clean Ge(100)-p(2×2) buckled-dimer surface after addition of 3.1 O atoms per nm², recoil ejection of O from the surface, 1.28 nm² slab at 0 K, O launched at 7.963 eV along the outward normal from 0.13 Å below the top atom, 2 bonds to substrate Ge, single run by r²SCAN molecular dynamics → force pulling the O back (at 66.34 fs) 0.43 eV/Å, force pulling the O back (at 86.48 fs) 0.17 eV/Å